MgZnO2 (space group Cmmm) by DFT-LDA → E_f -2.2 eV atom⁻¹
rhombohedral Bi₂SiZn(11-20) surface (space group R3m, #160), slab thickness = 9.0 Å by PBE+D4 (remark: doubtful) → density of electronic states g(E) within roughly 0.2 eV on either side of the Fermi level 0.196 states/eV per atom
defect chalcopyrite ZnGa2Te4 (space group I-4) by DFT (PBE) → theoretical E_gap 1.0 eV; vs lab value: band gap = 1.35 eV (defect chalcopyrite, 298 K)
tetragonal CdTe₂Zn(1 1 0) surface (space group I-42d, #122), slab thickness = 6.7 Å by DFT (PBEsol) → specific surface energy 0.3 J/m^2